Computed values

| formula | case | functional | e²qQ/h for ²⁵Mg [MHz] | N↑ − N↓ in the atom's Voronoi cell [electrons] |
|---|---|---|---|---|
| MgO | substitutional mercury impurity at the magnesium site, charge +1, spin 1/2, about D4h symmetry, nucleus: Mg with 6 O at 1.99 to 2.12 Å, 4.28 Å from the atom with the most spin, mean of 2 alike | DD-PBE0 on HSE06 geometries | -6.67 | -0.001 |